{"formula": "acetylacetone (enol) adsorbed on bare Ir(111)", "case": "coverage 0.98 per nm², intact", "xc": "rev-vdW-DF2", "shortest interfacial O-Ir bond, adsorbate O to substrate Ir [angstrom]": 2.05}